Calculated properties

With r2SCAN+rVV10, we obtain for C9H13F6N2O2PRu (space group P1) a calculated smallest valence-to-conduction band separation at the same k-point of 3.36 eV.
Calculations on BaGeTeO6 (space group P-31c) with DFT (r2SCAN) yield an ab-plane effective electron mass of 0.45 m₀ and an electron effective mass me* along the c direction of 0.71 m₀.
With r2SCAN+rVV10, we obtain for Tl2Ca2US6 (space group C2/m) a VB1–VB2 splitting of 0.12 eV.
With r2SCAN+rVV10, we obtain for Y6Si2PTe3 (space group C2/m) a V/N of 26.7 A^3/atom.
With DFT (r2SCAN), we obtain for ScRhGe (space group P-62m) a bare intraband plasma frequency ħω_p of 4.07 eV, a lowest bare plasma energy over all polarisations of 1.55 eV, a lowest-energy plasmon of 7.51 eV, an αs (opaque sample) of 45 %, a visible transmittance T_vis at a film thickness of 10 nm of 30 % and a hyperbolic bandwidth of 0.50 eV.
Calculations on Ba2Zn5Ga3 (space group P-4m2) with DFT (r2SCAN) yield a resistivity–mean free path product along the worst axis of 26.8 ×10⁻¹⁶ Ω m².
With DFT (r2SCAN), we obtain for HfRhPtCu (space group Pmmm) a shear modulus of 94.3 GPa, a Young's modulus E of 247 GPa, a lateral contraction ratio ν of 0.31, a volumetric mass density of 15 g/cc, a bulk modulus (K) of 213 GPa and an AU of 0.32.
Calculations on Tl5ScS4 (space group C2/m) with r2SCAN+rVV10 shifted to the HSE06 gap yield an index of refraction at 17° to the a-axis for a wavelength of 589 nm of 3.69, a nb(589 nm) of 3.98 and an index of refraction at 589 nm for light polarized 35° from the c-axis of 4.35.
With DFT (r2SCAN), we obtain for Pd6AuSb (space group P-6m2) a Bader partial charge averaged over Pd sites of -0.09 e, a Bader partial charge averaged over Au sites of -0.17 e and a Bader partial charge averaged over Sb sites of 0.68 e.
With DFT (r2SCAN), we obtain for TaMoCN (space group Imm2) an elastic constant C11 of 781 GPa, an elastic constant C12 of 166 GPa, an elastic constant C13 of 147 GPa, an elastic constant C22 of 783 GPa, an elastic constant C23 of 188 GPa and an elastic constant C33 of 674 GPa.
Calculations on Sc2Ni3P4 (space group P-4m2) with DFT (r2SCAN) yield a PDOS(EF) of scandium 3d orbitals per eV per atom of Sc of 0.43, a PDOS(EF) of nickel 3d orbitals per eV per atom of Ni of 0.34 and a PDOS(EF) of phosphorus 3p orbitals per eV per atom of P of 0.17.
With r2SCAN+rVV10, we obtain for CsInSb (space group C2/m) a hole effective mass at 3° from the a* axis of 0.17 m₀, a hole mass 3° off the c-axis of 0.91 m₀ and a hole effective mass along [010] of 1.4 m₀.
Calculations on Ba7Cr(BO3)6 (space group P-1) with r2SCAN+U yield a Ba 5p orbital occupancy per atom of 5.9, an occupied Ba 5p band center relative to the valence band maximum of -10.48 eV, a Cr 3d orbital occupancy per atom of 4.0, an occupied Cr 3d band center relative to the valence band maximum of -3.04 eV, a B 2p orbital occupancy per atom of 1.1 and an occupied B 2p band center relative to the valence band maximum of -3.94 eV.
With DFT (r2SCAN), we obtain for wurtzite CdO (space group P63mc) a Vzz(Cd) of 2.99 ×10²¹ V/m², a cadmium electric field gradient (EFG) asymmetry parameter of 0.00, a Vzz(O) of -1.05 ×10²¹ V/m², an oxygen electric field gradient (EFG) asymmetry parameter of 0.00, a magnitude of the O quadrupole coupling constant of 0.647 MHz and a position of the highest-frequency peak in the oxygen NQR spectrum of 0.194 MHz.
With r2SCAN+rVV10, we obtain for SnSb3Te6 (space group Cm) a Sn 5s orbital occupancy per atom of 1.7, a normalized first moment of the occupied Sn 5s projected density of states about EF of -6.56 eV, a Sn 5p orbital occupancy per atom of 2.1, a Sb 5s orbital occupancy per atom of 1.9, a normalized first moment of the occupied Sb 5s projected density of states about EF of -8.97 eV and a Sb 5p orbital occupancy per atom of 2.8.
With DFT (r2SCAN), we obtain for ordered MgGa0.5Al0.5 (space group C2/m) a resistivity–mean free path product along the worst axis of 10.0 ×10⁻¹⁶ Ω m².
Calculations on GdEr4Al15 (space group R-3m) with DFT (r2SCAN) yield a N(EF) of 0.27 per eV per atom.
Calculations on Bi3B5O12 (space group Pnma) with r2SCAN+rVV10 yield a mean atoms-in-molecules (AIM) basin volume for Bi of 18.7 Å^3, a mean atoms-in-molecules (AIM) basin volume for B of 1.4 Å^3 and a mean atoms-in-molecules (AIM) basin volume for O of 14.1 Å^3.
Calculations on C12H13NOS (space group P2_1) with r2SCAN+rVV10 shifted to the HSE06 gap yield a lowest photon energy with direct absorption coefficient α_dir ≥ 1 μm⁻¹ of 3.87 eV, a calculated absorption onset energy minus bandgap of 0.04 eV, a lowest photon energy with direct absorption coefficient α_dir ≥ 10 μm⁻¹ of 4.54 eV, a direct optical absorption coefficient α at λ = 589 nm of 0.00 per μm and a maximum theoretical PV efficiency for a 0.5-micrometer-thick absorber (direct absorption only) of 0.1 %.
With DFT (r2SCAN), we obtain for V3Mn (space group Cmcm) a position of the reflectivity dip of 460 nm and a reflectance at the local minimum of the reflection spectrum of 52 %.
Calculations on InNbF6 (space group Fm-3m) with DFT (r2SCAN) yield an elastic constant C11 of 29.5 GPa, an elastic constant C12 of 6.3 GPa and an elastic constant C44 of 0.2 GPa.
Calculations on Mn2InC (space group P6_3/mmc) with DFT (r2SCAN) yield an E_f of -0.06 eV atom⁻¹.
Calculations on La2MgCrO6 (space group P-1) with r2SCAN+U yield an elastic constant C11 of 253 GPa, an elastic constant C12 of 127 GPa, an elastic constant C13 of 114 GPa, an elastic constant C22 of 243 GPa, an elastic constant C23 of 112 GPa and an elastic constant C33 of 291 GPa.
Calculations on K2GaF5 (space group C2/m) with DFT (r2SCAN) yield a mean atoms-in-molecules (AIM) basin volume for K of 18.3 Å^3, a mean atoms-in-molecules (AIM) basin volume for Ga of 6.5 Å^3 and a mean atoms-in-molecules (AIM) basin volume for F of 14.5 Å^3.